Computed values

TiSi2O6 (No. 21), pressurized to 12 GPa by SevenNet-0+D3(BJ) (machine-learned potential) -> volume 14.2 A^3/atom